According to DFT-r2SCAN, Co3FeV12 in Pmmm has a D(EF) of 0.52 per eV per atom. According to DFT-r2SCAN, La2Au3Sn6 in Cmcm has a number of electrons in occupied 5s states per Sn atom of 1.5, an occupied Sn 5s band center relative to the Fermi level of -7.43 eV, a number of electrons in occupied 5p states per Sn atom of 2.7 and an occupied Sn 5p band center relative to the Fermi level of -2.90 eV. At the DFT-r2SCAN level, In3Sr in Pmmn shows an E_form of -0.44 eV atom⁻¹. At the DFT-r2SCAN level, AlW3 in Pm-3n shows a shortest W–W bond length of 2.49 angstrom and a minimum tungsten–aluminum bond distance d_min of 2.78 angstrom. At the DFT-r2SCAN level, Ho5Si3B in P63/mcm shows a (ρλ)_max (worst transport axis) of 45.2 ×10⁻¹⁶ Ω m². According to r2SCAN+rVV10, C15H18ClNO2 in P-1 has an E_form of -0.21 eV atom⁻¹. According to r2SCAN+rVV10, PbSrI4 in P2/m has an in-plane me* of 0.41 mₑ, a density of states effective mass for electrons of 1.2 mₑ, a Nc at 300 K of 3.4e+19 cm^-3, an energy of the next conduction band above the lowest one of 0.53 eV, a hole mass of 1.2 mₑ and a hole effective mass parallel to the layers of 1.1 mₑ. At the DFT-r2SCAN level, HgPbLi2F8 in C2/m shows an E_form of -2.32 eV atom⁻¹.